{"compound": "Ba4Bi3HgO12", "space_group": "I4_1/a", "method": "r2SCAN+rVV10", "density [g/cm³]": 8.21, "energy above competing phases [meV/atom]": -31, "cohesive energy [eV/atom]": 4.53}
{"compound": "Zn2HfTiN4", "space_group": "Pc", "method": "PBEsol", "density [g/cm³]": 7.66, "energy above competing phases [meV/atom]": 30}
{"compound": "Ca3BC17", "space_group": "Amm2", "method": "r2SCAN", "density [g/cm³]": 2.52, "energy above competing phases [meV/atom]": 38, "cohesive energy [eV/atom]": 6.86, "states at Fermi level [per eV per atom]": 0.22}
{"compound": "monoclinic GaAlO3", "space_group": "C2/m", "method": "r2SCAN", "density [g/cm³]": 4.89, "energy above competing phases [meV/atom]": 2, "cohesive energy [eV/atom]": 5.69}
{"compound": "Sc2MgTiB4N2", "space_group": "R-3m", "method": "r2SCAN", "density [g/cm³]": 3.87, "energy above competing phases [meV/atom]": 86, "cohesive energy [eV/atom]": 6.07, "states at Fermi level [per eV per atom]": 0.19}
{"compound": "TlSrAl3O6", "space_group": "P-43m", "method": "r2SCAN", "density [g/cm³]": 3.69, "energy above competing phases [meV/atom]": 73, "cohesive energy [eV/atom]": 5.78}
{"compound": "Zr2CoNiGeSb", "space_group": "R3m", "method": "r2SCAN", "density [g/cm³]": 7.71, "energy above competing phases [meV/atom]": 7, "cohesive energy [eV/atom]": 5.33}
{"compound": "ordered K0.5Na0.5NbSe2", "space_group": "P-3m1", "method": "r2SCAN+rVV10", "density [g/cm³]": 5.49, "energy above competing phases [meV/atom]": 14, "cohesive energy [eV/atom]": 4.49}
{"compound": "Re9C", "space_group": "P-6m2", "method": "r2SCAN", "density [g/cm³]": 20.37, "cohesive energy [eV/atom]": 7.56, "states at Fermi level [per eV per atom]": 0.682}
{"compound": "thiogallate-type cadmium thioaluminate", "method": "r2SCAN+rVV10", "density [g/cm³]": 3.13, "energy above competing phases [meV/atom]": -29, "cohesive energy [eV/atom]": 4.17, "observed": "density = 3.04 g/cm³ (defect chalcopyrite, 298 K)"}
{"compound": "Ca4ZrN3", "space_group": "R-3m", "method": "r2SCAN", "density [g/cm³]": 3.13, "energy above competing phases [meV/atom]": 61, "cohesive energy [eV/atom]": 4.71, "states at Fermi level [per eV per atom]": 0.30}
{"compound": "Zn3SeS2", "space_group": "Cc", "method": "r2SCAN", "density [g/cm³]": 4.56, "energy above competing phases [meV/atom]": 6, "cohesive energy [eV/atom]": 3.07}
{"compound": "A15 Nb3Ga", "space_group": "Pm-3n", "method": "r2SCAN", "density [g/cm³]": 8.41, "energy above competing phases [meV/atom]": 45, "cohesive energy [eV/atom]": 5.75, "states at Fermi level [per eV per atom]": 1.54}
{"compound": "metaboric acid", "space_group": "Cc", "method": "r2SCAN", "density [g/cm³]": 2.58, "cohesive energy [eV/atom]": 5.51, "observed": "HBO2 (phase not stated): density = 2.486 g/cm³"}
{"compound": "Ni2VO4F", "space_group": "P2_1/c", "method": "r2SCAN+U", "density [g/cm³]": 4.12}
{"compound": "KNiO2", "space_group": "C2/m", "method": "r2SCAN+U", "density [g/cm³]": 3.14, "energy above competing phases [meV/atom]": 14}
{"compound": "AgCdIn2", "space_group": "P4/mmm", "method": "r2SCAN", "density [g/cm³]": 8.46, "energy above competing phases [meV/atom]": 85, "cohesive energy [eV/atom]": 2.15, "states at Fermi level [per eV per atom]": 0.32}
{"compound": "Ba2CeTiO6", "space_group": "Fm-3m", "method": "PBEsol", "density [g/cm³]": 6.34, "energy above competing phases [meV/atom]": 20}
{"compound": "Ga2SnTe4", "space_group": "P4/n", "method": "r2SCAN+rVV10", "density [g/cm³]": 5.82, "cohesive energy [eV/atom]": 3.11}
{"compound": "In3S2", "space_group": "C2/m", "method": "r2SCAN", "density [g/cm³]": 4.75, "cohesive energy [eV/atom]": 3.09}
{"compound": "PbInSeI", "space_group": "Pmmn", "method": "r2SCAN+rVV10", "density [g/cm³]": 6.85, "energy above competing phases [meV/atom]": 60, "cohesive energy [eV/atom]": 3.00}
{"compound": "KCuTe", "space_group": "P6_3/mmc", "method": "r2SCAN+rVV10", "density [g/cm³]": 4.56, "energy above competing phases [meV/atom]": 2, "cohesive energy [eV/atom]": 3.21}
{"compound": "Ba3Si4P6", "space_group": "P2_1/m", "method": "r2SCAN", "density [g/cm³]": 3.72, "energy above competing phases [meV/atom]": -1, "cohesive energy [eV/atom]": 4.29}
{"compound": "MgCuP", "space_group": "F-43m", "method": "r2SCAN", "density [g/cm³]": 4.05, "energy above competing phases [meV/atom]": 57, "cohesive energy [eV/atom]": 3.45}